Simulation summary

formula	symmetry	case	theory	remark	result
CF4 adsorbed on bare Cu(111)	-	coverage 1.14 per nm², intact	vdW-DF2	the same calculation in r2SCAN+rVV10 missed its lab check	electronic adsorption energy ΔE_ads, exothermic negative -0.16 eV
gaseous CrO2Cl⁺	-	cation of: chlorodioxochromium	ωB97M-V//ωB97X-D3(BJ)	-	GS spin multiplicity 1
amorphous InGaZnO₄ cooled from the melt at 270 K/ps	-	Ga atom (neighbours O at 1.82, 1.83, 1.87 and 1.89 Å; nearest metal In at 3.01 Å; 2.6 Å from the defect) at interstitial H (charge +1; as a hydroxyl; nearest metals Zn at 2.4 Å, Zn at 2.5 Å, Zn at 2.6 Å, Ga at 2.6 Å and In at 2.6 Å)	HSE06 on r2SCAN geometries	such values missed their lab check; a learned potential made the glass	⁷¹Ga NMR quadrupolar coupling parameter C_Q -19.2 MHz; EFG asymmetry parameter η 0.77
Sc₃As₂	Pnma, no. 62	structure optimized with r2SCAN, axes chosen so that c > a > b	PBEsol + Boltzmann transport with a constant mean free path	not checked against measurements	transverse orbital magnetoresistance ratio averaged over three axes for field times mean free path of 100 T nm 1.7 %; transverse orbital magnetoresistance ratio averaged over three axes for field times mean free path of 1000 T nm 50 %; longitudinal orbital MR (three-axis average, field × mean free path = 100 T nm) 0.60 %; longitudinal orbital MR (three-axis average, field × mean free path = 1000 T nm) 16 %
gas-phase reaction [B(iBu)3]2 → 2 B(iBu)3	-	-	ωB97M-V//PBE0-D3(BJ)	not checked against measurements; the dimer is a loose pair	dissociation enthalpy (T = 298 K) 32.1 kJ/mol; G(products) − G(reactants) at 298 K and 1 bar -21 kJ/mol; G(products) − G(reactants) at 500 K and 1 bar -62 kJ/mol; G(products) − G(reactants) at 700 K and 1 bar -103 kJ/mol
hydroxylated monoclinic ZrO2(-111), with 4.5 bridging OH per nm²	-	reaction O-H* + MoOF4 → O-MoOF3* + HF, 1.33 nm² cell	rev-vdW-DF2//r2SCAN+rVV10	not checked against measurements; other bonds change too	ΔE, separated reactants → separated products -1.90 eV; desorption energy of the gaseous by-product 0.80 eV
P42/nmc-phase HfO₂ whose cation sites are 3.12% Be and whose O sites are 1.56% vacant, the vacancies compensating the dopant	-	epitaxially strained to the (001) plane of the polar phase at 0% biaxial strain, in its own lowest-energy orientation, single Hf₃₁BeO₆₃ SQS	r2SCAN+rVV10	this method missed its lab check; the tetragonal cell is distorted, and is tetragonal only on average	average low-frequency dielectric constant at constant strain 32.1; static permittivity normal to the film at fixed strain, with its fourfold axis in the film's plane 34.8; smallest eigenvalue of the static ε_r tensor at zero strain change 19.2; intermediate principal static dielectric constant (strain-clamped) 34.8; largest eigenvalue of the static dielectric tensor at fixed strain 42.3
RuO₄ on clean anatase TiO₂(101)	-	associative (non-dissociative) adsorption at 0.86 nm⁻²	r2SCAN+rVV10	-	minimum O-Ti distance between adsorbate O and surface Ti 2.45 Å; maximum change in Ru–O bond length upon adsorption 0.016 Å
an α-In2Se3-type monolayer of In2S3	-	relaxed from a polar start, fourfold metal below and sixfold above	PBEsol with spin-orbit coupling	not checked against measurements; another form is lower than the polar one	valence band maximum at 0.29 of the way from Γ to M relative to the upper vacuum level -7.021 eV; E_CBM(Γ) − E_vac (top side) -5.844 eV
singly coordinated O bonded to one Al near the a-Al₂O₃/monolayer WSe₂ interface	-	1.0 Å from interface 2 on the amorphous Al₂O₃ side	HSE06+D3(BJ)	one site in one model; one charge is only metastable; a nearby site is lower; a lower state of another sort isn't counted; the defect moves or rebonds away from this site; not converged with the cell's size; this method missed its lab check	E_t − E_V (+1/-1, ML WSe₂) -0.20 eV; transition level below conduction band of monolayer WSe2 (+1/-1) 1.95 eV; ε(+1/-1) − E_VBM, a-Al₂O₃ 2.02 eV; CTL (+1/-1) depth below the a-Al₂O₃ CBM 3.42 eV
gas-phase dissociation SeHMe → SeH + CH3	-	-	ωB97M-V//ωB97X-D3(BJ)	not checked against measurements	bond dissociation energy at 0 K 2.62 eV
Ir	Fm3̄m, no. 225	pure shear stress on the (110) plane in the [001] direction	DFT (PBEsol)	-	shear force per unit deformed area at 1.4% shear strain 3.96 GPa; shear force per unit deformed area at 3.5% shear strain 9.83 GPa; shear force per unit deformed area at 7% shear strain 19.2 GPa; shear force per unit deformed area at 10.5% shear strain 27.8 GPa
AlMe2Cl adsorbed on AlN(0001), with three F for every four top Al atoms	-	coverage 1.00 per nm², reacted: split into AlC2H6 (on Al and F) and Cl (on Al), 1 Al-Cl bond opened	rev-vdW-DF2//r2SCAN+rVV10	not checked against measurements; the slab has an unscreened polarization field; counts from the monomer, though the vapour can be largely dimers; other products may be lower	E_ads for reactive adsorption from the gas phase (negative if exothermic) -3.33 eV
gaseous GeCl(OH)2⁻	-	singlet, anion of: chlorodihydroxogermanium	ωB97X-D3(BJ)	-	E_ZPE 0.751 eV; min. harmonic vib. freq. 124 cm^-1; highest normal-mode frequency (harmonic) 3876 cm^-1
gas-phase O + AlH(CH₃)₂ abstraction product complex before dissociation into Al(CH₃)₂ and OH	-	2S+1 = 3	PW6B95-D3(BJ)//ωB97X-D3(BJ)	not checked against measurements	enthalpy minus the summed enthalpies of the isolated reactants, all at 298 K -284.7 kJ/mol
elementary step SiCl₃I* → SiCl₂I* + Cl* at the Co/Si-terminated (100) surface of CoSi	-	-	harmonic transition-state theory on rev-vdW-DF2	this method missed its lab check on barriers; DFT didn't follow the whole path	log10 k_fwd (s⁻¹) at 200 °C 10.4; log10 k_fwd (s⁻¹) at 300 °C 10.7; log10 k_fwd (s⁻¹) at 400 °C 11.0; log10 of the site-normalized backward rate constant in s⁻¹ at unit coverages, 300 °C -1.7; log10 of the reactive sticking coefficient at 300 °C 0.0